Calculated properties

Calculations on ZrH2Cl3 in P63/mmc with r2SCAN+rVV10 yield an ε2^inter(0.5 eV) of 0.57, an ε2^inter(0.75 eV) of 0.20, an ε2^inter(1 eV) of 0.11, an ε2^inter(1.25 eV) of 0.08, an ε2^inter(1.5 eV) of 0.07 and an ε2^inter(2 eV) of 0.06.
With r2SCAN, we obtain for Zr4Zn2O in C2/m an E_form of -1.02 eV/atom.
With HSE06, we obtain for CuZnMnSnSe4 in I-4 a computed direct band gap of 0.61 eV and a computed Eg^SOC of 0.42 eV.
With r2SCAN, we obtain for MnNi14Ir in Amm2 a manganese 3d density of states at the Fermi energy per eV per manganese atom of 0.37, a nickel 3d density of states at the Fermi energy per eV per nickel atom of 1.04 and an iridium 5d density of states at the Fermi energy per eV per iridium atom of 0.81.
With r2SCAN, we obtain for Ag3Cl2F3 in Cm a silver 4d density of states at the Fermi energy per eV per silver atom of 0.54, a chlorine 3p density of states at the Fermi energy per eV per chlorine atom of 0.46 and a fluorine 2p density of states at the Fermi energy per eV per fluorine atom of 0.20.
Calculations on C4HF3N2O in P21/c with r2SCAN+rVV10 yield a N 2p electron count per atom (filled states) of 3.4, an occupied N 2p band centre relative to the VBM of -5.12 eV, a F 2p electron count per atom (filled states) of 5.1 and an occupied F 2p band centre relative to the VBM of -6.25 eV.
With r2SCAN shifted to the HSE06 gap with spin–orbit coupling, we obtain for Cs4US5 in I4 a n(E ⊥ c) at 589 nm of 2.41 and an index of refraction along c at a wavelength of 589 nm of 2.15.
Calculations on C15H6CuN7S in Pmn21 with r2SCAN+rVV10 yield a stiffness coefficient c44 of 10.5 GPa, a stiffness coefficient c55 of 14.2 GPa and a stiffness coefficient c66 of 6.2 GPa.
With r2SCAN, we obtain for SrAlSn3 in I4mm an average volume per atom of 28.7 A^3/atom.
Calculations on K2MgCuH5 in Cmc21 with r2SCAN shifted to the HSE06 gap yield a direct absorption onset at α = 1 μm⁻¹ of 3.82 eV, a computed absorption onset relative to the band gap of 0.35 eV, a direct absorption onset at α = 10 μm⁻¹ of 3.90 eV, a direct absorption coefficient at 589 nm of 0.00 per μm and a η_max of an ideal 0.5 μm thick solar cell (direct transitions only) of 0.2 %.
Calculations on CuSbOTe in Pbcm with r2SCAN yield a bare plasma frequency ωpl of 0.33 eV, a square root of the mean-square Fermi velocity of 1.68 ×10⁵ m/s, a ρ0λ product of 827 ×10⁻¹⁶ Ω m², a minimum plasma frequency of 0.29 eV, a max. plasma freq. of 0.38 eV and a ρλ along the most favorable axis of 731 ×10⁻¹⁶ Ω m².
Calculations on Cs3F5 in Fdd2 with r2SCAN yield a hole effective mass along the a axis of 10 m_0.
Calculations on Ba5SrZn6 in Cmmm with r2SCAN yield a minimum strontium–zinc bond distance d_min of 3.43 Å and a minimum barium–zinc bond distance d_min of 3.46 Å.
With r2SCAN with spin–orbit coupling, we obtain for CaCu2SiS4 in I-42m a valence-band spin-splitting energy of 5 meV, a VB spin-splitting coefficient α of 0.16 eV Å and a CB spin splitting of 0.00 meV.
Calculations on Na3La2TiS6 in C2/m with HSE06 yield a computed bandgap energy of 2.26 eV.
Calculations on Ba2Cr3As2O2 in I4/mmm with r2SCAN yield a barium 5d density of states at the Fermi energy per eV per barium atom of 0.096, a chromium 3d density of states at the Fermi energy per eV per chromium atom of 0.74, an arsenic 4s density of states at the Fermi energy per eV per arsenic atom of 0.020, an arsenic 4p density of states at the Fermi energy per eV per arsenic atom of 0.47 and an oxygen 2p density of states at the Fermi energy per eV per oxygen atom of 0.017.
Calculations on CrPd3Au4 in Immm with r2SCAN yield a computed Eg^SOC of 0.00 eV.
Calculations on DyBi2O4I in P4/mmm with r2SCAN yield a minimum bismuth–oxygen bond distance d_min of 2.24 Å, a minimum dysprosium–oxygen bond distance d_min of 2.39 Å and a minimum bismuth–iodine bond distance d_min of 3.65 Å.
With r2SCAN, we obtain for the Mössbauer signal from 121Sb nuclei in La2Ir3PtSb4 in P-4m2 a site-averaged isomer shift δIS (rel. to InSb) of 2.21 mm/s.
With r2SCAN, we obtain for LaMg2MnN4 in Pmn21 a hull distance of 82 meV/atom, a cohesive energy of 4.64 eV/atom and a density of 4.50 g cm⁻³.
Calculations on Ba4CdRu3O12 in C2/m with r2SCAN yield an effective density of states for holes at T = 300 K of 8.7e+20 cm^-3, a splitting between the top valence band and the next same-spin band of 0.34 eV and an energy distance to the opposite-spin VBM of 0.02 eV.
Calculations on YPd12B4 in Im-3 with r2SCAN yield a reflectance dip wavelength of 440 nm and a minimum reflectance of the dip of 36 %.
With r2SCAN+rVV10, we obtain for K2LiUSe4 in P2/m an average volume per atom of 27.6 A^3/atom.
With r2SCAN+rVV10 shifted to the HSE06 gap, we obtain for GdBiTe3 in R3m a n(E ⊥ c) at 589 nm of 4.70 and an index of refraction along c at a wavelength of 589 nm of 4.94.